DFT results

With r2SCAN+rVV10 on rev-vdW-DF2 geometries, we obtain for an ordered monolayer of the thiol C11H24S (R-SH → RS* + H*, R = undecyl, H* on a surface anion) on unmodified HfO2(001) in the monoclinic phase (packing density 2.53 molecules/nm², 2 per supercell) (remark: this kind of calculation missed its lab check; such changes were mostly too negative; includes a rearrangement of the surface) a surface-dipole contribution to the work function change on coating (vacuum-level step, no band bending) of -0.48 eV.